Computed values

Calculations on niobium interstitial in amorphous W<sub>2</sub>N (relaxed from the largest voids, site-averaged) with DFT-r2SCAN (remark: a learned potential made the glass) yield a Q<sub>B</sub>(Nb), relaxed site of 1.64 e, a QTAIM atomic volume of Nb at the equilibrium position of 12.0 Å^3, an on-site magnetic moment of niobium in its relaxed configuration of 0.0 Bohr magnetons and a d<sub>NN</sub> of Nb at its relaxed site of 2.07 angstrom. Calculations on Nb on Ti's site at the stacking fault on (001) in TiSi2 (space group Fddd) (with a shift of 1/4[110], axes b < a < c) with DFT-r2SCAN yield a QTAIM charge of Nb in the site adjacent to the fault plane of 0.85 e, a nearest-neighbor distance of Nb on the site nearest the fault plane of 2.585 angstrom, a Bader charge of Nb far from the fault of 0.85 e, a nearest-neighbor distance of Nb far from the fault of 2.581 angstrom and a relaxation volume far from the fault of 1.6 Å^3. With r2SCAN+rVV10, we obtain for single Nb atom on free-standing monolayer 1H-MoS<sub>2</sub> with a V_MoS3 vacancy complex (one Mo and three neighbouring S, cut from the upper face) (adatom binding site reached from the lower side) an electrons lost by Nb according to Bader charge analysis of 1.31 e, a Hirshfeld-partitioned spin magnetization on Nb of 0.27 Bohr magnetons, a total magnetisation of 1 Bohr magnetons, a minimum Nb–S separation of 2.36 angstrom and a minimum Nb–Mo separation of 2.55 angstrom. Calculations on a surface Nb atom (bonded to 10 Nb; level with the surface's top heavy atom; one of 16 alike) of clean Nb(110) surface with r2SCAN on r2SCAN+rVV10 geometries yield a Bader effective charge of niobium in the ground state of -0.10 e and a Bader charge of Nb with the core hole (hole charge included) of -0.64 e. Calculations on Nb substituting for Ru at the (112) antiphase boundary in cubic AlRu (space group Pm-3m) (displacement vector 1/2[11-1], after lateral displacement from the ideal structure) with DFT-r2SCAN yield a QTAIM charge of Nb in the site adjacent to the fault plane of 0.83 e, a nearest-neighbor distance of Nb on the site nearest the fault plane of 2.491 angstrom, a Bader charge of Nb far from the fault of 0.80 e, a nearest-neighbor distance of Nb far from the fault of 2.737 angstrom and a relaxation volume far from the fault of 7.2 Å^3. With r2SCAN+rVV10, we obtain for 1T-ZrS<sub>2</sub> monolayer, free-standing, with one top-side S point vacancy and one Nb atom (adatom binding site reached from the lower side) an electrons lost by Nb according to Bader charge analysis of 0.82 e, a minimum Nb–S separation of 2.36 angstrom and a minimum Nb–Zr separation of 2.97 angstrom. Calculations on Nb substituting for Mo at the (112) coherent twin boundary in cubic Mo (space group Im-3m) with DFT-r2SCAN yield a QTAIM charge of Nb in the site adjacent to the fault plane of 0.69 e, a nearest-neighbor distance of Nb on the site nearest the fault plane of 2.755 angstrom, a Bader charge of Nb far from the fault of 0.69 e, a nearest-neighbor distance of Nb far from the fault of 2.748 angstrom and a relaxation volume far from the fault of 2.0 Å^3. With r2SCAN+rVV10, we obtain for single-atom Nb on a suspended graphene sheet with a 4N-substituted divacancy rim (adsorbed state, relaxed) an electrons lost by Nb according to Bader charge analysis of 1.68 e and a minimum Nb–N separation of 2.08 angstrom. With DFT-r2SCAN, we obtain for Nb substituting for Ag at the (111) coherent twin boundary in cubic Ag (space group Fm-3m) a QTAIM charge of Nb in the site adjacent to the fault plane of 1.07 e, a nearest-neighbor distance of Nb on the site nearest the fault plane of 2.909 angstrom, a Bader charge of Nb far from the fault of 1.08 e, a nearest-neighbor distance of Nb far from the fault of 2.909 angstrom and a relaxation volume far from the fault of 1.7 Å^3. Calculations on lone Nb atom on a substrate-free h-BN monolayer with a four-atom hole left by taking out one N and its three nearest neighbours (adsorbed state, relaxed) with r2SCAN+rVV10 yield an electrons lost by Nb according to Bader charge analysis of 2.09 e, a Hirshfeld-partitioned spin magnetization on Nb of 1.01 Bohr magnetons, a total magnetisation of 1 Bohr magnetons, a minimum Nb–N separation of 1.98 angstrom and a minimum Nb–B separation of 2.63 angstrom. Calculations on Nb substituting for Ru at an intrinsic stacking fault (ISF) on (111) in cubic Ru (space group Fm-3m) with r2SCAN (VASP) yield a QTAIM charge of Nb in the site adjacent to the fault plane of 1.3 e, a minimum Nb–Ru separation for the site nearest the fault plane of 2.654 angstrom, an off-center displacement of Nb at the site closest to the fault plane of 0.01 angstrom, a Bader charge of Nb far from the fault of 1.3 e, a smallest niobium–ruthenium separation well away from the fault of 2.714 angstrom and a distance of the Nb atom from its ideal site in the bulk-like region far from the fault of 0.00 angstrom. With DFT-r2SCAN, we obtain for Nb substituting for Ta at the (112) coherent twin boundary in cubic Ta (space group Im-3m) (after a lateral shift from the ideal structure) a QTAIM charge of Nb in the site adjacent to the fault plane of 0.19 e, a nearest-neighbor distance of Nb on the site nearest the fault plane of 2.803 angstrom, a Bader charge of Nb far from the fault of 0.15 e, a nearest-neighbor distance of Nb far from the fault of 2.852 angstrom and a relaxation volume far from the fault of 0.0 Å^3. With DFT-r2SCAN, we obtain for cleavage along a (111) plane doped with Nb at Cu sites in cubic Cu (space group Fm-3m) (4.52 Nb atoms/nm² (1 per 4 primitive surface cells), charge-neutral supercell, cleaved between atomic layers 2.06 Å apart, Nb on the relaxed cleavage surface) a QTAIM atomic charge q(Nb) of 0.91 e, a nearest Nb–Cu separation of 2.556 angstrom, a Nb height above the topmost host atom of 0.38 angstrom and an atomic magnetic moment of niobium of 0.79 Bohr magnetons. Calculations on a Nb atom (bonded to 5 N) of gaseous pentakis(dimethylamido)niobium (Nb(NMe2)5) (single molecule in vacuum) with r2SCAN on r2SCAN+rVV10 geometries yield a Bader effective charge of niobium in the ground state of 2.43 e and a Bader charge of Nb with the core hole (hole charge included) of 2.15 e. With DFT-r2SCAN, we obtain for Nb<sub>Sc</sub> in cubic Al<sub>3</sub>Sc (space group Pm-3m) a QTAIM atomic charge q(Nb) of -0.15 e, an atomic magnetic moment of niobium of 0.0 Bohr magnetons, a relaxation volume of -7.0 Å^3 and a nearest Nb–Al separation of 2.87 angstrom. With r2SCAN+rVV10, we obtain for 1T-HfSe<sub>2</sub> monolayer, free-standing, with one top-side Se point vacancy and one Nb atom (adatom binding site reached from the lower side) an electrons lost by Nb according to Bader charge analysis of 0.59 e, a minimum Nb–Se separation of 2.48 angstrom and a minimum Nb–Hf separation of 2.95 angstrom. With DFT-r2SCAN, we obtain for an added Nb atom (bonded to 5 O at 2.02 to 2.15 Å and 1 Mo at 3.13 Å; 2.1 Å into the amorphous Al2O3 from the electrode's outer plane) at Nb on Al's site (2.1 Å into the amorphous Al2O3 from the electrode's outer plane) in a stack of amorphous Al2O3 between Mo(110) electrodes with 6.2 more O per nm² (remark: one small model of the interface; the stack has a lower, rebuilt form) a Bader atomic charge Q<sub>B</sub>(Nb) in the electronic ground state of 2.04 e and an electron gain on the core-hole atom in bands within about 1 eV of the Fermi level of 0.77. Calculations on one Nb atom on suspended single-layer 1H-TaS<sub>2</sub> with one O substituting for S on the upper side (adatom binding site reached from the lower side) with rev-vdW-DF2 yield an electrons lost by Nb according to Bader charge analysis of 1.16 e, a Hirshfeld-partitioned spin magnetization on Nb of 0.00 Bohr magnetons, a total magnetisation of 0 Bohr magnetons, a minimum Nb–S separation of 2.29 angstrom and a minimum Nb–Ta separation of 2.96 angstrom.